Calculated properties

When aqueous [Hf(C2H4NO2)(OH)2(H2O)3]⁺ (pentagonal bipyramidal, singlet, ligand bound by 1 amine N and 1 carboxyl O; ligand, in any protonation state: glycinate) is calculated with ωB97M-V/SMD//B3LYP-D4 with no outer waters, the IAO charge on Hf is 1.70 e, the q_IAO(glycinate) is -0.40 e, the average OH ligand charge (IAO) is -0.46 e, the average IAO charge per water ligand is 0.20 e and the partial charge on the most positive H atom from intrinsic atomic orbital analysis is 0.444 e.
We ran transition-state theory with Eckart tunneling on PBE0-D3(BJ)//ωB97X-D3(BJ) on the gas-phase oxygen transfer CuI + N2O → CuOI + N2 (remark: the same calculation in ωB97M-V missed its lab check on rates; spin-contaminated; a lower saddle may exist; needs a change of spin, so may be far slower; a far lower saddle may exist) and found that its log10 of the HPL rate coefficient (cm³ molecule⁻¹ s⁻¹) on the singlet PES at 100 °C is -28.8, its log10 of the HPL rate coefficient (cm³ molecule⁻¹ s⁻¹) on the singlet PES at 200 °C is -25.3, its log10 of the HPL rate coefficient (cm³ molecule⁻¹ s⁻¹) on the singlet PES at 300 °C is -22.9 and its log10 of the HPL rate coefficient (cm³ molecule⁻¹ s⁻¹) on the singlet PES at 400 °C is -21.3.
When Cu replacing B in zinc-blende BP (F-43m) (charge -2, no free-carrier scattering, 1e20 defects/cm³) is calculated with r²SCAN + T-matrix and Boltzmann transport (remark: this method missed its lab check on dopants that give free carriers), the LTC at 300 K with the defect modelled solely by its mass difference ΔM is 186 W/mK and the κ_lat at 300 K with the defect modeled as a pure force-constant perturbation is 269 W/mK.
We ran r2SCAN meta-GGA on dissolved La in Ni₂Al₃ (P-3m1) (rich limits set by the pure elements or spontaneous vacancies, ignoring other compounds) (remark: this method missed its lab check; this route is in doubt) and found that its activation energy for Ni-vacancy-mediated diffusion at equilibrium under Ni-rich conditions, referenced to the most stable site is 5.57 eV, its activation energy for Al-vacancy-mediated diffusion at equilibrium under Ni-rich conditions, referenced to the most stable site is 1.93 eV, its activation energy for Ni-vacancy-mediated diffusion at equilibrium under Al-rich conditions, referenced to the most stable site is 2.50 eV and its activation energy for Al-vacancy-mediated diffusion at equilibrium under Al-rich conditions, referenced to the most stable site is 4.18 eV.
We ran PBEsol ΔSCF on r²SCAN+rVV10 geometries on a Cl atom (in Cl4Ta; bonded to Ta, and to 2 Ru of the surface) of reacted TaCl5 (split into Cl4Ta (on Al and Ru) and Cl (on Al and Ru)) on pristine RuAl(110) (coverage 1.00 per nm²) (remark: not checked against measurements; other products may be lower) and found that its ΔEB(Cl 2p3/2) + Φ(adsorbate-free surface), relative to the average over 5 Cl bonded to Ta in gaseous TaCl₅ is -2.33 eV.
We ran HSE06 on r²SCAN geometries on an O atom (bonded to 1 Ga and 3 Zn; 3.49 Å from the defect) at interstitial H (charge +1; as a hydroxyl; nearest metals Zn at 2.4 Å, Ga at 2.7 Å, Zn at 2.8 Å, Ga at 2.8 Å and Zn at 2.9 Å) in low-density amorphous InGaZnO₄ (5.53 g/cm³) (remark: such values missed their lab check; a learned potential made the glass) and found that its C_Q (e²qQ/h) of ¹⁷O is 3.04 MHz.
We ran optB86b-vdW on r²SCAN geometries on dissolved Ge in TaN (P-6m2) (rich limits set by the pure elements or spontaneous vacancies, ignoring other compounds) (remark: the same calculation in r2SCAN missed its lab check; may not be converged with the cell's size; this route is in doubt) and found that its activation energy for N-vacancy-mediated diffusion at equilibrium under Ta-rich conditions, referenced to the most stable site is 6.19 eV and its activation energy for N-vacancy-mediated diffusion at equilibrium under N-rich conditions, referenced to the most stable site is 14.05 eV.
We ran r²SCAN on PBEsol geometries on randomly placed Si atoms on Zr sites in ZrSi2 (Cmcm) (5.9 per 100 lattice sites, or 18% of the Zr sites) (remark: many defects may have changed form on relaxing; not fully relaxed) and found that its estimated relative weight of Zr states in the Fermi-level PDOS is 56 % and its estimated relative weight of Si states in the Fermi-level PDOS is 44 %.
When polar o-HfO₂ co-doped with cation-site La (6.25%) and anion-site H (3.12%) (stress-free, one quasi-random Hf30La2O62H2 cell, single domain, axis 1 the long one and 3 along the polarization as counted from fluorite) is calculated with HSE06 hybrid DFT (remark: not checked against measurements), the piezoelectric charge coefficient (d33) is -1.9 pm/V, the piezoelectric charge coefficient (d31) is -4.5 pm/V, the piezoelectric charge coefficient (d32) is -1.4 pm/V, the piezoelectric charge coefficient (d15) is -4.3 pm/V, the piezoelectric charge coefficient (d24) is 4.7 pm/V and the effective piezoelectric coefficient d33,f of a clamped film along c is -3.53 pm/V.
When trivalent Si center back-bonded to two N atoms and one O atom near the Si(001)/Si₄O₅N₂ interface (1.9 Å into the amorphous Si4O5N2 from interface 1, total charge 0, reaction: Si-F + H2O → Si-OH + HF) is calculated with r²SCAN+rVV10 (remark: one path at one site in one model; not checked against measurements), the reactant-state energy measured from the neutral passivated site and a gas-phase H₂O molecule at infinite separation is -0.61 eV, the transition-state energy relative to the isolated neutral passivated site and gas-phase H₂O is 1.34 eV and the energy of the reaction end point, taking the isolated charge-neutral passivated site plus H₂O(g) as zero is -0.32 eV.
We ran PBE0-D3(BJ) on r²SCAN+rVV10 geometries on one H2 molecule in As₂Se₃ with an amorphous structure (at one cell's lowest site, centred 3.09 Å from the nearest atom of the undisturbed glass, closest contact H to Se 2.98 Å) (remark: not checked against measurements; a learned potential made the glass) and found that its solution energy E_sol (gas-phase reference, negative = bound) is -0.14 eV.
We ran r²SCAN+rVV10 on the reaction In(OH)2* + F* → In vacancy + InF(OH)2(g) at a top In atom (originally bonded to 6 F) on (01-12) surface of InF₃ (1.17 nm² cell) (remark: not checked against measurements) and found that its ΔE_des of the etch product is 5.35 eV.
We ran DD-RSH-CAM on Be replacing Ti in tetragonal BaTiO₃ (remark: the perfect host is probably unstable at 0 K) and found that its trap level Et − Ev (1+/2+) is 1.17 eV and its trap depth Ec − Et (1+/2+) is 3.15 eV.
When an In atom (bonded to 6 O; to 5 O without the defect; 2.74 Å from the defect) at an O vacancy with two H 2.2 and 4.7 Å away (charge +2; as one H on metal and a hydroxyl; the missing O was bonded to 2 In, 1 Ga and 1 Zn; the metals nearest to the vacant site are Zn at 2.0 Å, Ga at 2.1 Å, In at 2.5 Å, In at 2.9 Å and Ga at 3.2 Å) in amorphous mixed oxide of indium, gallium and zinc in the atomic proportions 1:2:1 is calculated with r2SCAN meta-GGA (remark: such values missed their lab check, which had only other elements; a learned potential made the glass), the ¹¹⁵In quadrupolar coupling constant C_Q is -235 MHz and the asymmetry parameter η of the electric field gradient tensor is 0.79.
When the reaction B2H6 → H* + B2H5* (dissociative adsorption) on bare Al(111) surface (1.10 nm² cell) is calculated with RPBE//r²SCAN+rVV10 (remark: not checked against measurements), the E_ads before reaction (negative = bound) is 0.11 eV and the ΔE_rxn from the separated reactants to the product is 1.07 eV.
When the formation of 2 OH* from H₂O₂* on Ir(111) at a precoverage of 7.8 CO nm⁻² (1.03 nm² cell) is calculated with optB88-vdW//rev-vdW-DF2 (remark: not checked against measurements), the reaction energy at infinite separation of the adsorbed species is -2.16 eV.